Computed values

- amorphous AlF3, reaction Al(acac)2* + F* + Sn(acac)2(g) → Al(acac)3* + SnF(acac)(g) at a top Al atom (originally bonded to 5 F), 1.39 nm² cell: r²SCAN+rVV10 (remark: not checked against measurements; a state may be metastable; crowded by its periodic images; one site of one small amorphous model) reaction energy of the ligand's uptake 0.54 eV
- (100) surface of HfF4 with one extra HfF4 unit, reaction Hf(acac)3* + F* + Hacac(g) → Hf(acac)4* + HF(g) at the added Hf atom (originally bonded to 6 F), 1.52 nm² slab cell: RPBE//r²SCAN+rVV10 (remark: not checked against measurements; a state may be metastable; crowded by its periodic images) reaction energy of the ligand's uptake 1.30 eV
- fluorinated w-ZnO(10-10) (11.9 F/nm²), reaction Zn(OCH3)* + F* + CH3OH(g) → Zn(OCH3)2* + HF(g) at a top Zn atom (originally bonded to 4 F and 1 O), 1.34 nm² slab cell: rev-vdW-DF2//r²SCAN+rVV10 (remark: not checked against measurements; the surface is metastable, as it has a lower form) reaction energy of the ligand's uptake 0.10 eV
- non-crystalline ZrF4, reaction Zr(CH3)* + F* + CH4(g) → Zr(CH3)2* + HF(g) at a top Zr atom (originally bonded to 6 F), 1.39 nm² slab cell: ωB97M-V//r²SCAN+rVV10 (remark: not checked against measurements; one site of one small amorphous model) reaction energy of the ligand's uptake 2.35 eV
- amorphous HfO2 with 6.7 F/nm², reaction Hf* + pyridine(g) → Hf(py)* (py = pyridine) at a top Hf atom (originally bonded to 5 F and 1 O), 1.19 nm² slab cell: ωB97M-V//r²SCAN+rVV10 (remark: not checked against measurements; a state may be metastable; one patch of a glass that a learned potential made; the surface is metastable, as it has a lower form) reaction energy of the ligand's uptake -1.39 eV
- fluorinated α-Al2O3(0001), with 15.3 F per nm², reaction Al(CH3CN)* + CH3CN(g) → Al(CH3CN)2* at a top Al atom (originally bonded to 3 O and 3 F), 1.37 nm² cell: r²SCAN+rVV10 (remark: not checked against measurements; a state may be metastable) reaction energy of the ligand's uptake -1.31 eV
- fluorinated anatase TiO2(101) with an F coverage of 10.3 nm⁻², reaction Ti* + F* + Hhfac(g) → Ti(hfac)* + HF(g) at a top Ti atom (originally bonded to 4 O and 2 F), 1.16 nm² slab cell: ωB97M-V//r²SCAN+rVV10 (remark: not checked against measurements) reaction energy of the ligand's uptake 0.17 eV
- LaF3 (0001) surface, reaction La(hfac)2* + F* + Hhfac(g) → La(hfac)3* + HF(g) at a top La atom (originally bonded to 9 F), 1.33 nm² slab cell: HSE06-D3(BJ)//r²SCAN+rVV10 (remark: not checked against measurements; a state may be metastable; crowded by its periodic images) reaction energy of the ligand's uptake 0.72 eV
- fluorine-terminated bixbyite-type In2O3(111) with a F surface density of 3.4 nm⁻², reaction In* + F* + Sn(acac)2(g) → In(acac)* + SnF(acac)(g) at a top In atom (originally bonded to 3 O and 3 F), 1.78 nm² slab cell: RPBE//r²SCAN+rVV10 (remark: not checked against measurements; a state may be metastable) reaction energy of the ligand's uptake 0.17 eV
- amorphous SiO2 with 4.1 F/nm², reaction Si* + F* + Hhfac(g) → Si(hfac)* + HF(g) at a top Si atom (originally bonded to 3 O and 1 F), 1.45 nm² slab cell: ωB97M-V//r²SCAN+rVV10 (remark: not checked against measurements; one patch of a glass that a learned potential made) reaction energy of the ligand's uptake 0.57 eV
- SnF4 (001) surface, reaction Sn* + F* + H(Me2amd)(g) → Sn(Me2amd)* + HF(g) (Me2amd = N,N'-dimethylacetamidinate) at a top Sn atom (originally bonded to 6 F), 1.65 nm² slab cell: RPBE//r²SCAN+rVV10 (remark: not checked against measurements) reaction energy of the ligand's uptake 0.15 eV
- clean monoclinic HfO2(-111) surface, reaction Hf(hfac)2* + Hhfac(g) → Hf(hfac)3* + H* (on O) at a top Hf atom (originally bonded to 6 O), 1.31 nm² slab cell: r²SCAN+rVV10 (remark: not checked against measurements; a state may be metastable; crowded by its periodic images; the last uptake includes an O atom's return to its site) reaction energy of the ligand's uptake -0.01 eV
- GaF3(01-12) with one added GaF3 unit, reaction Ga(CH3)2* + F* + Al(CH3)3(g) → Ga(CH3)3* + AlF(CH3)2(g) at the added Ga atom (originally bonded to 6 F), 2.01 nm² cell: RPBE//r²SCAN+rVV10 (remark: not checked against measurements; a state may be metastable) reaction energy of the ligand's uptake -0.13 eV
- fivefold site on the (100) surface of ScF3, reaction Sc* + NH3(g) → Sc(NH3)* at a top Sc atom (originally bonded to 5 F), 1.62 nm² slab cell: HSE06-D3(BJ)//r²SCAN+rVV10 (remark: not checked against measurements) reaction energy of the ligand's uptake -1.77 eV
- MgCl2 (10-14) surface, reaction Mg(acac)* + Cl* + Hacac(g) → Mg(acac)2* + HCl(g) at a top Mg atom (originally bonded to 5 Cl), 1.56 nm² slab cell: RPBE//r²SCAN+rVV10 (remark: not checked against measurements) reaction energy of the ligand's uptake 0.62 eV
- fluorinated beta-Ga2O3(010), 11.6 F/nm², reaction Ga(CH3)2* + F* + CH4(g) → Ga(CH3)3* + HF(g) at a top Ga atom (originally bonded to 3 F and 2 O), 1.37 nm² slab cell: RPBE//r²SCAN+rVV10 (remark: not checked against measurements; a state may be metastable; the surface is metastable, as it has a lower form) reaction energy of the ligand's uptake 2.07 eV